Compound; Space group; Case; Functional; Remark; Result
trinickel silicide; No. 221; Si lattice sites left vacant at random, defect concentration 23% on the Si sublattice, 5.8 per 100 sites overall, FM starting configuration; GGA-PBEsol; -; "minimum Si–Si nearest-neighbor distance 3.38 Å; closest Si···Ni contact 2.36 Å; minimum Ni–Ni nearest-neighbor distance 2.33 Å"
H/Si(110) (initially one H atop each surface Si) with 1.6 × 10¹⁴ cm⁻² of added HF; -; recoil ejection of SiHF2 from the surface, whole SiHF₂ group kicked along the outward surface normal, 1 Si–Si bond to the surface, group's Si atom 0.91 Å below the topmost atom, 1.25 nm² cell, 0 K; r²SCAN+rVV10 on r²SCAN geometries; the same calculation in r2SCAN missed its lab check on differences between elements' cohesive energies; E_removal (neutral SiHF₂ to infinite separation, unrelaxed) 3.15 eV
Ge dangling bond (backed by two Si and one Ge) with P in place of the Ge near the interface of SiO2 on relaxed Si0.5Ge0.5(001); -; Si₀.₅Ge₀.₅ side of interface 2, d = 0.5 Å; HSE; "one site in one model; shallow levels aren't counted"; sole stable charge state within the Si₀.₅Ge₀.₅ band gap 0.00 e
MoBr₄ adsorbed on the Si-terminated (110) face of Mo₃Si after preadsorption of 7.4 CH₃ species per nm²; -; slab area 1.35 × 10⁻¹⁴ cm² per cell; RPBE//rev-vdW-DF2; "the same calculation in rev-vdW-DF2 missed its lab check on clean surfaces; it may split as it lands; the layer has a lower arrangement that the search missed; it binds differently on the clean surface"; adsorption energy difference from the bare surface (positive if weaker) 1.94 eV
antiparallel CaBr₂ bilayer built from CdI₂-type layers, AbC AcB stacked; -; stacking listed bottom to top, anions in uppercase; r²SCAN+rVV10; -; "interlayer spacing d (between the facing atomic planes) 3.152 Å; ω_shear (rigid layers) 15.5 cm-1; interlayer breathing mode of rigid layers 29.5 cm-1"
amorphous InGaZnO4 with 6.9 OH per nm²; -; "band of the skeletal bend at Si bonded to Cl, two O and Si (mixed with the symmetric Si-Cl stretch of Cl bonded to Si; one mode per cell) at the reacting site after the step O-Si(SiCl3)Cl2* + H2O → O-Si(SiCl3)Cl(OH)* + HCl (earlier: Si2Cl6 binds at O-H and loses Cl as HCl; SiCl3 = trichlorosilyl), 1.2 nm² cell"; rev-vdW-DF2; "such values missed their lab check in r2SCAN+rVV10; one small patch, and a learned potential made the glass; the product may have lower forms"; harmonic frequency 401 cm-1
SiI3OC(CH3)(CHC(CH3)(O)) adsorbed on Ni/Si-terminated NiSi(010) (axes b < a < c); -; -; rev-vdW-DF2; a lower, chelated state may have been missed; "adsorption zero-point energy difference, adsorbed minus free state -0.05 eV; net adsorbate charge (Bader partitioning of the electron density) -2.17 e; work function change upon adsorption at one adsorbate per 1.73 nm² -0.43 eV; highest-frequency harmonic mode of the adsorbate 3052 cm-1"
hydroxylated α-Al₂O₃ (0001) with a bridging OH density of 15.3 nm⁻²; -; reaction OH* + N2H4 → NHNH2* + H2O (surface group's replacement), simulation box cross-sectional area: 1.37 nm2; rev-vdW-DF2//r²SCAN+rVV10; "not checked against measurements; the product isn't quite the equation's"; "ΔE_rxn (separated reactants → separated products) 2.66 eV; reaction energy ΔE from non-interacting reactants to adsorbed products, desorption not included 1.87 eV; energy change on desorption of the product molecule (adsorbed → gas) 0.80 eV"
a-InGaO (In:Ga = 1:2); -; "O atom (bonded to 2 In and 1 Ga; 2.91 Å from the defect) at an O vacancy (charge 0; the missing O was bonded to 2 In and 1 Ga; nearest metals Ga at 1.5 Å, In at 1.8 Å, In at 2.3 Å, Ga at 3.4 Å and Ga at 3.4 Å)"; LAK on r²SCAN geometries; "such values missed their lab check; a learned potential made the glass"; ¹⁷O quadrupole coupling C_Q (eQV_zz/h) 5.41 MHz
InF₃ (bulk); R-3c; etch reaction InF3(s) + N2H4(g) → InF3(N2H4)(g); RPBE//r²SCAN+rVV10; only r2SCAN+rVV10 has a lab check's verdict; ΔE_overall per atom removed 0.79 eV
P-doped silica glass (PSG, atomic P/Si = 1/8, Si₃₂P₄O₇₄ supercell); -; reaction P=O + HCl → P(Cl)-OH of one molecule with one P=O bond, one reaction site chosen for a low transition state: 1.45 Å double bond, attacked P 4-fold coordinated by O, doubly bonded O coordinated to 1 P; rev-vdW-DF2 on r²SCAN+rVV10 geometries; "the same calculation in r2SCAN+rVV10 missed its lab check on reaction energies; the glass is a bond-switching model"; ΔEr with respect to the isolated gas molecule and the empty glass host (exothermic if < 0) 0.61 eV
wurtzite-structure BeO with 25% of its cation sites occupied by Zn; -; unstressed, disorder represented by a single Be₃₆Zn₁₂O₄₈ quasirandom cell; HSE; not checked against measurements; "basal-plane static dielectric constant at fixed strain 7.79; static dielectric tensor component ε33 at fixed strain 8.68; ε∞ perpendicular to c 3.16; high-frequency relative permittivity ε∞ along c 3.22"
the aqueous cleavage of the Si-O bond of Si(CH2CH2CF3)(CH3)2-OSiH3 (a cluster model of a silylated oxide or low-k film) by water; -; 3 further explicit waters, in pure water, associative path; ωB97M-V/SMD//B3LYP-D4; this method missed its lab check; "gas-phase electronic contribution to the activation free energy at 25 °C 94.7 kJ/mol; continuum solvation contribution to the Gibbs energy of activation at 25 °C -8.7 kJ/mol; zero-point energy contribution to the Gibbs free energy of activation at 25 °C 8.7 kJ/mol; thermal enthalpy contribution to the Gibbs free energy of activation at 25 °C -2.3 kJ/mol; entropic barrier −TΔS‡ at 25 °C 53.6 kJ/mol"
the reaction Zr(CH3CH(CH2)CH3)Br3* + H* → ZrBr3* + CH3CH(CH3)CH3* on Al-terminated D023-ZrAl3(110); -; -; r²SCAN+rVV10//rev-vdW-DF2; this method puts whole depositions too far uphill; reaction energy E_rxn, non-interacting separate adsorbates 0.23 eV
amorphous Ga-Zn oxide (Ga:Zn = 1:1); -; "Ga atom (bonded to 4 O; 2.63 Å from the defect) at interstitial H (charge -1; as a hydroxyl; nearest metals Zn at 2.5 Å, Ga at 2.5 Å, Zn at 2.5 Å, Ga at 2.6 Å and Ga at 3.0 Å)"; HSE06 on r²SCAN geometries; "such values missed their lab check; a learned potential made the glass; metals trap two of the electrons; includes a lasting rearrangement of the glass"; NQCC C_Q for Ga-71 -10.5 MHz
elementary step CH₂CHCHO* + O* → CH₂CHCO* + OH* on Ni(111); -; -; harmonic transition-state theory on optB88-vdW//rev-vdW-DF2; the same calculation in rev-vdW-DF2 missed its lab check on barriers; "log10 of the site-normalized forward rate constant in s⁻¹ at unit coverages, 200 °C -0.8; log10 of the site-normalized forward rate constant in s⁻¹ at unit coverages, 300 °C 1.7; log10 of the site-normalized forward rate constant in s⁻¹ at unit coverages, 400 °C 3.4; common logarithm of the rate constant of the back reaction in s⁻¹ per site, at 300 °C and unit coverages 3.2"
an O vacancy near the interface of HfO2/SiO2 on Si0.5Ge0.5(001) strained to Si; -; 0.7 Å into the amorphous SiO2 from interface 1, the upper (001) face of Si0.5Ge0.5 against SiO2, total charge 0, reaction: Si-Si + H2O → Si-OH + H-Si; r²SCAN + transition-state theory with a kT/h prefactor; "one path at one site in one model; not checked against measurements"; "log10 of the zero-point-energy-corrected forward reaction frequency in Hz (s⁻¹) at 125 °C 4.4; log10 of the zero-point-energy-corrected forward reaction frequency in Hz (s⁻¹) at 400 °C 8.1; decadic logarithm of the ZPVE-corrected rate constant of the reverse reaction in s⁻¹ at 125 °C -13.1; decadic logarithm of the ZPVE-corrected rate constant of the reverse reaction in s⁻¹ at 400 °C -2.3"
OH-terminated α-cristobalite SiO₂(101) with 4.9 single Si-OH groups per nm²; -; "band of the skeletal bend at N bonded to two C and Hf (mixed with the Hf-N stretch of N bonded to two C and Hf; rock of CH3 bonded to N; one mode per cell) at the reacting site after the step O-H* + HfCp(NMe2)3 → O-Hf(NMe2)3* + CpH, computational cell 1.6 nm² in area"; r²SCAN+rVV10; "not checked against measurements; the product may have lower forms"; IIR per cell (E ⊥ surface) 0.1 km/mol
the aqueous cleavage of the Ge-O bond of Ge(OH)3-OGe(OH)3 (a cluster model of GeO2) by H3PO4; -; 2 further explicit waters, etchant at 1 mol/L, associative path; r²SCAN-D4/SMD//B3LYP-D4; this method missed its lab check; "overall free-energy barrier ΔG‡ (25 °C, largest climb from the reactants or any earlier minimum) 28.4 kJ/mol; per-bond log10 TST rate (rate in s⁻¹) for 1 M etchant at T = 25 °C 7.8"
wurtzite AlN; P63mc; Ti on Al's site next to Y on Al's site, charge -1, spin 1, about Cs symmetry, nucleus: Y with 5 N at 2.12 to 2.80 Å, part of the defect, 3.11 Å from the atom with the most spin; PBEsol on HSE06 geometries; "hardly checked against measurements for such a metal; the isotropic part lacks core polarization"; "isotropic HFCC of ⁸⁹Y 0.81 MHz; ⁸⁹Y dipolar hyperfine coupling constant T (A∥ = A_iso + 2T) -0.51 MHz"
(100)-oriented orthorhombic Hf₀.₅Zr₀.₅O₂ on amorphous SiO₂; -; "Zr atom (bonded to 6 O at 2.02 to 2.52 Å and 1 F at 2.12 Å; bonded to the added F; 1.4 Å into the orthorhombic Hf0.5Zr0.5O2 from the interface) at an O vacancy with added F (charge +1; 0.4 Å into the orthorhombic Hf0.5Zr0.5O2 from the interface) in a stack"; r²SCAN ΔSCF on HSE06 geometries; "atoms' shifts narrowly missed their lab check; one small model of the interface; the alloy is an ordered stand-in"; Zr 3d CLS referenced to the mean line inside the orthorhombic Hf₀.₅Zr₀.₅O₂ without the defect 0.74 eV
GaAl₃P₄; No. 215; Si_P, chemically ordered alloy; HSE; not checked against measurements; "(+1/0) level relative to the valence band maximum 0.18 eV; (+1/0) level's depth below the conduction band minimum 2.13 eV; (0/-1) level relative to the valence band maximum 0.64 eV; (0/-1) level's depth below the conduction band minimum 1.66 eV"
diamond-cubic germanium; -; Sb_Ge-V_Ge pair, at the measured lattice, charge -2, spin 1/2, about Cs symmetry, nucleus: Ge with 4 Ge at 2.45 to 2.46 Å, 4.28 Å from the atom with the most spin, mean of 2 alike; DD-PBE0 on HSE06 geometries; "probably depends on the cell's size; the isotropic part lacks core polarization"; "⁷³Ge Fermi contact hyperfine interaction -3.07 MHz; b(⁷³Ge) (hyperfine tensor with A∥ = a + 2b) -1.11 MHz"
monoclinic hafnium dioxide; No. 14; N_O-Sn_Hf pair, S = 1/2 center of charge +2 and roughly C1 symmetry, on the O site coordinated by 3 Hf at 2.08 Å on average; PBEsol on HSE06 geometries; -; "combined contribution of all hafnium atoms to the net spin magnetisation 0.02 electrons; combined contribution of all nitrogen atoms to the net spin magnetisation 0.70 electrons; combined contribution of all oxygen atoms to the net spin magnetisation 0.28 electrons; combined contribution of all tin atoms to the net spin magnetisation 0.00 electrons"
zirconium(IV) carbide; No. 225; In diffusion by exchange with a vacancy, C-site substitutional–vacancy pair, vacancy also on the C site; PBEsol on r²SCAN geometries; "not checked against measurements; activation energies built on it missed their lab check"; "migration barrier in all three dimensions 3.39 eV; peak energy of the highest impurity–vacancy exchange step, measured from the most strongly bound impurity–vacancy pair 2.10 eV"
reaction Pt(MeCp)(CH3)3* → Pt(MeCp)(CH3)2* + CH3* on Pt(111); -; -; optB88-vdW//rev-vdW-DF2; "the same calculation in rev-vdW-DF2 missed its lab check; only an estimate, as no saddle converged"; "intrinsic activation energy of the surface step, from the adsorbed reactant 0.51 eV; saddle-point energy with respect to the gaseous reactant -0.98 eV"
a-InZnO (In:Zn = 1:1); -; "In atom (bonded to 5 O; to 6 O without the defect; 2.66 Å from the defect) at an O vacancy (charge +2; the missing O was bonded to 3 In and 1 Zn; nearest metals Zn at 1.8 Å, In at 2.5 Å, In at 2.7 Å, In at 2.7 Å and Zn at 3.0 Å)"; r²SCAN; "not checked against measurements; a learned potential made the glass; includes a lasting rearrangement of the glass; without the cell's charged background, about 0.2 eV higher per unit of positive charge; with the core hole its sign may differ"; "In 1s binding energy shift without final-state effects, relative to the In average in the defect-free film -0.32 eV; initial-state chemical shift of the In 1s XPS binding energy from the same atom's defect-free value -0.30 eV"
polar orthorhombic (Pca21) HfO2 with Ba on 3.12% of the cation sites and Nb on 6.25% of the cation sites; -; stress-free, one quasi-random Hf29Nb2BaO64 cell, lowest unconstrained path found for polarization reversal in 32 formula units; HSE06 on r²SCAN+rVV10 geometries; the saddle is unconfirmed; calculated band gap (at the transition state) 4.7 eV
protonolysis reaction RhCl₃ + (CH₃)₃CNH₂ → Rh((CH₃)₃CNH)Cl₂ + HCl in the gas phase; -; -; PBE0-D3(BJ)//ωB97X-D3(BJ); "the same calculation in ωB97M-V missed its lab check on transition metals' reaction enthalpies; a ground state's spin is unsure"; ΔH of reaction at 298 K -33.4 kJ/mol
a-InZnO (In:Zn = 5:1); -; "O atom (bonded to 4 In; 3.80 Å from the defect) at interstitial H (charge +1; as a hydroxyl; nearest metals Zn at 2.4 Å, In at 2.7 Å, In at 2.8 Å, In at 3.0 Å and In at 3.5 Å)"; r²SCAN; "not checked against measurements; a learned potential made the glass; without the cell's charged background, about 0.2 eV higher per unit of positive charge; with the core hole its sign may differ"; "O 1s binding energy shift without final-state effects, relative to the O average in the defect-free film -0.09 eV; initial-state chemical shift of the O 1s XPS binding energy from the same atom's defect-free value 0.11 eV"
gaseous FeCpMe(CO); -; name: carbonyl(cyclopentadienyl)(methyl)iron; binary-encounter-Bethe (BEB) theory on Hartree-Fock orbitals with an ωB97M-V threshold; not checked against measurements; "total electron-impact ionization cross section Q_ion(8 eV) 0.0376 Å²; total electron-impact ionization cross section Q_ion(12 eV) 1.54 Å²"
BN; F-43m; N on B's site at the perfect screw dislocation, Burgers vector 1/2⟨110⟩, line along ⟨110⟩, lowest core structure found, one defect per 10.2 Å of line; HSE06 on r²SCAN geometries; the same calculation in r2SCAN missed its lab check in Si; "defect–dislocation interaction energy at EF = Eg/2 above the VBM, attraction counted as positive, charge -1 at the core and 0 in bulk 4.39 eV; Eb to the dislocation (q = 0, Eb > 0 attractive) 4.21 eV; Eb to the dislocation (q = -1, Eb > 0 attractive) 6.31 eV; Eb to the dislocation (q = -2, Eb > 0 attractive) 7.64 eV"